Simulation summary

With HSE06, we obtain for In7NAs6 (space group R3m) (remark: doubtful: it includes the strain energy of another functional's geometry) a formation energy of -0.18 eV per atom.
With SCAN+rVV10, we obtain for Ba2SrRuO6 (space group R-3) (remark: not the ground state; doubtful: it includes the strain energy of another functional's geometry) a formation energy of -2.47 eV per atom.
With r2SCAN, we obtain for Ta5NbAs2P4 (space group P1) a formation energy of -0.90 eV per atom.
Calculations on SrLa2Ga3 (space group P4/mmm) with vdW-DF3-opt1 yield a formation energy of -0.52 eV per atom.